Calculated properties

Crystal  System  Method  Remark  net growth per cycle (GPC) of N at 400 °C [atoms/nm²]  net growth per cycle (GPC) of Ti at 400 °C [atoms/nm²]
thermal AB-cycle ALD of TiN (A = Ti(C6H6)2, B = N2H4) on N/Ti-terminated TiN(100)  doses: 10 Pa for 2 s then 100 Pa for 10 s, with 5 s purges  a mean-field microkinetic model on RPBE//rev-vdW-DF2 (worse than guessing on published processes)  this model missed its lab check; the model lacks some of a nitride's states, so a lack of growth may be false; growth from the precursor alone may be false; the model has no sink for the precursor's carbon, so any that stays limits growth; no growth of TiN; that may be false, as this functional puts deposition too far uphill  0.00  0.00